Computed values

compound; space group; functional; result
Li₂₄Zr₆O₁₉(O₂)₅; P1, triclinic; HSE06; calculated min. direct gap 4.30 eV
La₂NiHfO₆; P2₁/c, monoclinic; r2SCAN+U+rVV10; "largest site-resolved magnetic moment 1.66 μB; μ_0M_s 0.00 T; E(lowest non-FM order) − E(FM) -63.2 meV per magnetic atom"
Y₂Cr₃Si₄; Cmcm, orthorhombic; r2SCAN; net spin moment 0.00 μB/atom
Ta₂₄Os₅Au₃; Im-3, cubic; r2SCAN; volume per atom 17.2 Å³ per atom